First-principles data

When SrCa2WN4 (Pmn21, orthorhombic) is calculated with r²SCAN, the mean electron effective mass is 0.80 m_e.
We ran WC on Li2HgGeS2Se2 (Fmm2, orthorhombic) and found that its mean electron effective mass is 0.17 m_e.
We ran r²SCAN on MgSnPSb (I212121) and found that its mean electron effective mass is 0.12 m_e.
When Ba2TiO3F2 (P4/nmm, tetragonal) is calculated with HSE06, the mean electron effective mass is 0.87 m_e.
When InGaO3 (Cmc21, orthorhombic) (+2% biaxial strain in (010), no Poisson relaxation) is calculated with rev-vdW-DF2, the mean electron effective mass is 0.20 m_e.
We ran PBEsol on Pb6S2SeTe3 (C2/m) (remark: doubtful) and found that its mean electron effective mass is 0.12 m_e.
We ran GLLB-SC on BaPbSn2O6 (Amm2, orthorhombic) and found that its mean electron effective mass is 0.31 m_e.
We ran rev-vdW-DF2 on As2TeSeBr2 (Pm, monoclinic) (remark: doubtful) and found that its mean electron effective mass is 0.23 m_e.
When ordered Cd0.2Mg0.8S0.4Se0.6 (Imm2, orthorhombic) is calculated with r2SCAN+rVV10, the mean electron effective mass is 0.24 m_e.
We ran r²SCAN on Pb2ZrSnO6 (Pmm2, orthorhombic) (+2% biaxial strain in (001), no Poisson relaxation) and found that its mean electron effective mass is 0.37 m_e.
When CsSn2Br5 (I4/mcm, tetragonal) ([110] axis strained by +3%, remaining dimensions unchanged) is calculated with PBEsol (remark: doubtful), the mean electron effective mass is 0.40 m_e.
We ran HSE06+D3(BJ) on C16H22O8 (P-1, triclinic) (external pressure of 1 GPa) (remark: doubtful) and found that its mean electron effective mass is 8.73 m_e.